Simulation summary

Q: What does HSE06-D3(BJ)//r²SCAN+rVV10 with a ωB97M-V cluster correction give for the etch step (*Si)GeCl3 + Cl(g) → *Si• + GeCl4(g) (Cl• breaking the last Ge-Si back bond, from the Ge side; once the site has reacted with 2 Cl2; Ge in place of the reacting Si atom) on Si(100)-(2×1):Cl with one Cl on each dimer atom (1.18 nm² supercell) (remark: r2SCAN+rVV10 missed its lab check on barriers; a lower path may exist; includes the strain of a crowded layer; semilocal DFT tends to lower or remove radicals' barriers; without the halogen atom's spin-orbit coupling)?
A: The TS energy relative to separated reactants is 0.36 eV.

Q: What does PBEsol give for the band of the rock of CH2 bonded to C and N (mixed with the rock of CH3 bonded to C; rock of CH3 bonded to N; the higher in wavenumber of 2 such; 2 modes per cell) at the reacting site before the step O-H* + O-Hf(NEtMe)3* → (O)2Hf(NEtMe)2* + HNEtMe (earlier: Hf(NEtMe)4 binds at O-H and loses NEtMe as HNEtMe) on a-SiO2 surface at a coverage of 4.1 OH/nm² (1.5 nm² surface cell) (remark: not checked against measurements; one small patch, and a learned potential made the glass; rough, from few k-points)?
A: The sum of the two in-plane components of the infrared intensity per cell is 17 km/mol.

Task: estimate the PBEsol result for polar orthorhombic Hf0.5Zr0.5O2 whose cation sites are 6.25% Gd and 3.12% Ce, with 1.56% of the O sites vacant to compensate (fully relaxed Zr15Hf14Gd2CeO63 supercell, one special quasi-random structure) (remark: not checked against measurements).
Answer: lattice constant a 5.263 Å, b 5.068 Å and c lattice parameter 5.101 Å

Task: estimate the ωB97M-V//ωB97X-D3(BJ) result for the gas-phase dissociative electron attachment e⁻ + SiMe3(NC4H8) → SiMe3⁻ + NC4H8 (ligand: pyrrolidino) (remark: not checked against measurements).
Answer: thermochemical threshold at 0 K 3.20 eV

Task: estimate the PBEsol result for Mn solute at the Σ5 (310)[001] STGB in bcc Mo (solute in place of Mo, solute density per area 3.19 nm⁻²) (remark: the functionals differ on the solute's moment).
Answer: Mn solute magnetic moment 1.95 μ_B

Q: What does r2SCAN give for oxygen vacancy (V_O) close to the interface between amorphous HfO2 and amorphous InGaZn4O7 (at a depth of 2.7 Å in amorphous InGaZn4O7 from interface 1) (remark: one site in one model; one charge is only metastable; includes a wider rearrangement of the stack; a lower structure may be missing; the same calculation in HSE06 missed its lab check)?
A: The defect level (+2/+1) above E_V of a-InGaZn4O7 is 2.58 eV.

Task: estimate the PBE0-D3(BJ)//ωB97X-D3(BJ) result for gaseous Ru(CO)4(N2) (name: tetracarbonyl(dinitrogen)ruthenium) (remark: not checked against measurements).
Answer: ionisation energy (vertical) 8.41 eV, adiabatic ionization energy 7.45 eV, adiabatic electron affinity (anion is a weakly bound complex of fragments) 1.63 eV and E(neutral) − E(anion) at the optimised anion geometry (weakly bound fragments) 2.93 eV

Q: What does LAK on r²SCAN geometries give for an O atom (bonded to 1 Ga and 3 Zn at 1.81 to 2.32 Å) in low-density amorphous InGaZnO4 (4.75 g/cm³) (pristine structure from quench run 3) (remark: such values missed their lab check; a learned potential made the glass)?
A: The C_Q(¹⁷O) is 2.90 MHz.

Task: estimate the PBE0-D3(BJ)//ωB97X-D3(BJ) result for gaseous C2F3I (name: trifluoroiodoethylene).
Answer: ionisation energy (vertical) 9.34 eV and adiabatic ionization energy 9.05 eV

Task: estimate the scalar-relativistic MP2 result for an isolated neutral He–Ir atom pair (zero of energy at infinitely separated atoms, lowest electronic state obtained) (remark: not checked against measurements; lacks spin-orbit coupling, which matters here; less sure, as one determinant describes the pair poorly).
Answer: interatomic potential at 1.5 Å 1.545 eV and interatomic potential at 2.2 Å 0.361 eV

Q: What does transition-state theory on r²SCAN+rVV10 (no better than guessing on published processes) give for the initial uptake of (cyclopentadienyl)tris(dimethylamido)hafnium with no inhibitor on bare Cu(111) versus dried amorphous SiO2, with strained, exposed Si and 1.4 free OH per nm² (precursor at 10 Pa) (remark: this method missed its lab check on sticking probabilities; first steps on ideal surfaces, not a film's selectivity; one patch of a glass that a learned potential made; the slab has a lower form; this approach missed its lab check on selectivity; uptake on Cu(111) may be too high; uptake on dried SiO2 may be too high)?
A: The log10 of the uptake rate on Cu(111) over that on dried SiO2 (150 °C) is 0.0, the log10 of the uptake rate on Cu(111) over that on dried SiO2 (250 °C) is -0.1 and the log10 of the uptake rate on Cu(111) over that on dried SiO2 (350 °C) is -0.8.

Q: What does a collision-limit estimate on ωB97M-V//PBE0-D3(BJ) give for the gas-phase reaction [MoCl5]2 → 2 MoCl5 (remark: not checked against measurements; a ground state's spin is unsure; at the collision or kT/h limit)?
A: The log10(k∞,max/s⁻¹) at 200 °C is 13.0 and the log10(k∞,max/s⁻¹) at 300 °C is 13.1.